The reaction Se-Se + CH3OH → Se-OCH3 + H-Se of one molecule with one Se-Se bond in amorphous GeSe2 (at one 2.35 Å bond picked as typical, with the attacked Se bonded to 1 Se and 1 Ge, and the leaving Se to 1 Se and 1 Ge at an angle of 97° to the bond) was studied in transition-state theory on r2SCAN+rVV10 (remark: not checked against measurements; a learned potential made the glass; may be several orders of magnitude too high; includes a lasting rearrangement of the glass; no tunnelling or back reaction), where its log10 of the rate per bond in s⁻¹ (in equilibrium with the gas at 1 bar, 25 °C) equals -30.1.
The reaction Ti-O + NH3 → Ti-NH2 + H-O of one molecule with one Ti-O bond in TiSi2O6 in the amorphous state (local environment of one typical 1.79 Å bond: 4 O around the attacked Ti, 1 Si and 1 Ti on the leaving O, whose remaining bond makes 129° with that bond) was studied in transition-state theory on r2SCAN+rVV10 (remark: not checked against measurements; a learned potential made the glass; other bonds change too; the search is unsure in glasses with a metal; the attacked bond doesn't fully break; no tunnelling or back reaction), where its log10 of the rate per bond in s⁻¹ (in equilibrium with the gas at 1 bar, 400 °C) equals -2.8 and its log10 of the rate per bond in s⁻¹ (in equilibrium with the gas at 1 bar, 900 °C) equals 1.1.
Within transition-state theory on r2SCAN+rVV10, the reaction Si-O + NH3 → Si-NH2 + H-O of one molecule with one Si-O bond in amorphous Zn2SiO4 (at one 1.65 Å bond picked for a low product, with the attacked Si bonded to 4 O, and the leaving O to 1 Si and 2 Zn at angles of 119° and 123° to the bond) (remark: not checked against measurements; a learned potential made the glass; other bonds change too; may be several orders of magnitude too high; the search is unsure in glasses with a metal; rough, as the saddle's unstable mode wasn't resolved; no tunnelling or back reaction) is found to have a log10 of the rate per bond in s⁻¹ (in equilibrium with the gas at 1 bar, 25 °C) of -24.7.
The reaction In-O + H2S → In-SH + H-O of one molecule with one In-O bond in InGaZnO4 in the amorphous state (for a single typical 2.12 Å bond, target In 5-fold coordinated by O, leaving O 4-fold by In at 90°, 99° and 117° to the bond) was studied in transition-state theory on r2SCAN+rVV10 (remark: not checked against measurements; a learned potential made the glass; other bonds change too; may be several orders of magnitude too high; the search is unsure in glasses with a metal; the attacked bond doesn't fully break; no tunnelling or back reaction), where its log10 of the rate per bond in s⁻¹ (in equilibrium with the gas at 1 bar, 25 °C) equals -61.3.